At the DFT (r2SCAN) level, Fe3Ni (Immm) (at 2 GPa) shows a D(E) averaged from about 0.2 eV below to about 0.2 eV above EF of 0.778 states/eV per atom, a Fermi velocity averaged over the Fermi surface of 3.392 10⁵ m/s, a spin polarisation of the electronic states near the Fermi level of -65.46 % and a largest on-site spin moment of 2.887 μB.
According to DFT (PBEsol), rhombohedral lithium iridium lead oxide LiIrPb2O6 (R3, rhombohedral) has a D(E) averaged from about 0.2 eV below to about 0.2 eV above EF of 0.425 states/eV per atom, a VRH shear modulus G of 31.67 GPa, a Young's modulus (Voigt–Reuss–Hill average) of 81.55 GPa, an elastic constant C11 of 158.3 GPa, an elastic constant C12 of 75.01 GPa and an elastic constant C13 of 36.24 GPa.
According to DFT (r2SCAN), rhombohedral SrAuBi intermetallic (R3m, rhombohedral) has a D(E) averaged from about 0.2 eV below to about 0.2 eV above EF of 0.145 states/eV per atom and an energy relative to the P-6m2 phase of 0.39 meV atom⁻¹.
At the DFT (r2SCAN) level, In4GaP5 (R-3m) (on the lattice of In4GaAs5) (remark: doubtful) shows a D(E) averaged from about 0.2 eV below to about 0.2 eV above EF of 0.507 states/eV per atom.
At the DFT (r2SCAN) level, rhombohedral PtCo2CuAl4 intermetallic (R-3m, rhombohedral) (lattice fixed to that of NiCo2CuAl4) shows a D(E) averaged from about 0.2 eV below to about 0.2 eV above EF of 0.256 states/eV per atom.
At the LAK level, tetragonal calcium chromium oxide Ca2CrO4 (I4/mmm, tetragonal) shows a D(E) averaged from about 0.2 eV below to about 0.2 eV above EF of 0.349 states/eV per atom, a spin polarisation of the electronic states near the Fermi level of 100 % and a largest on-site spin moment of 2.011 μB.
According to PBEsol+SOC, cubic lutetium palladium boride LuPd3B (Pm-3m, cubic) has a D(E) averaged from about 0.2 eV below to about 0.2 eV above EF of 0.549 states/eV per atom.
According to r2SCAN+rVV10, rhombohedral palladium zirconium fluoride PdZrF6 (R-3, rhombohedral) (at 3 GPa) has a D(E) averaged from about 0.2 eV below to about 0.2 eV above EF of 1.097 states/eV per atom.